DFT results

Ag2MgSiSeS3 in Cm / DFT-r2SCAN / formation energy: -0.7 eV/atom
Ca3Ge2MgO8 in #14 / DFT-r2SCAN / formation energy: -2.7 eV/atom
Mg2O24S6SnZr in #146 / r2SCANh / formation energy: -1.9 eV/atom
FeO6SrTe in #5 / r2SCAN+rVV10 / formation energy: -1.9 eV/atom
Al4C4Zr in #164 / DFT-PBEsol / formation energy: -0.3 eV/atom
Bi2CuFeO6 in #14 / r2SCAN+U / formation energy: -1.3 eV/atom
GeMg4Si in #166 / DFT-r2SCAN / formation energy: -0.3 eV/atom
CuInSTe in #24 / DFT-r2SCAN / formation energy: -0.5 eV/atom
IrMg8Pd40Sb7 in #139 / DFT-r2SCAN / formation energy: -0.4 eV/atom
gamma-BrCu in #216 / DFT-HSE06 / formation energy: -0.5 eV/atom; vs lab value: formation enthalpy = -25.1 kcal/mol (sphalerite, 298 K)
Ag16Ga15S8ScSe24 in #1 / DFT-HSE06 / formation energy: -0.6 eV/atom
LaAuO2 in R-3m / DFT-r2SCAN / formation energy: -2.4 eV/atom
chalcopyrite LiInS2 in I-42d / DFT-r2SCAN / formation energy: -1.1 eV/atom
Ba2MgGe2O7 in P-421m / r2SCAN+rVV10 / formation energy: -2.6 eV/atom
AgAl2LiSe4 in #82 / DFT-r2SCAN / formation energy: -1.0 eV/atom
NaZr2S4 in R-3m / DFT-r2SCAN / formation energy: -1.8 eV/atom